DFT results

Calculations on RbPu2Br5 [I4/mcm] with hybrid DFT (HSE06) yield a computed band gap of 0.79 eV.
Calculations on C7H3Br2NO5 [P21/c] with r²SCAN+rVV10 yield a computed band gap of 1.80 eV.
Calculations on Ac2Cs3NdSe6 [C2/m] with hybrid DFT (HSE06) (remark: 4f levels left out) yield a computed band gap of 2.99 eV.
With DFT (r2SCAN), we obtain for Au2La5Ni2 [Cmce] a computed band gap of 0.00 eV.
Calculations on GeLa4SeTe2 [P2/m] with hybrid DFT (HSE06) yield a computed band gap of 0.00 eV.
Calculations on sperrylite (As2Pt) with DFT (r2SCAN) yield a computed band gap of 0.36 eV. When it is measured, the band gap is 0.55 eV.
Calculations on CdF6MgSn [P312] with hybrid DFT (HSE06) yield a computed band gap of 4.42 eV.
With r²SCAN+rVV10, we obtain for C12H11ClN2O3 [P21] a computed band gap of 2.55 eV.
With hybrid DFT (HSE06), we obtain for C12H18MoS6 [P-1] a computed band gap of 1.71 eV.
Calculations on AsK2Mg2Sb [P4mm] with hybrid DFT (HSE06) yield a computed band gap of 1.77 eV.
With hybrid DFT (HSE06), we obtain for Sm3MnAlS7 [P63] (remark: 4f levels left out) a computed band gap of 2.84 eV.
With hybrid DFT (HSE06), we obtain for C20H12FeN8Pt [P-1] a computed band gap of 2.84 eV.
With hybrid DFT (HSE06), we obtain for NNiO5P [Pmn21] a computed band gap of 2.71 eV.
With hybrid DFT (HSE06), we obtain for CdGa2Cl4 [Pbam] a computed band gap of 3.40 eV.
With hybrid DFT (HSE06), we obtain for Cd(NH3)2Cl2 [C2/m] a computed band gap of 5.08 eV.
With r²SCAN+U, we obtain for KNp3O12Tl4 [I4/mmm] a computed band gap of 1.21 eV.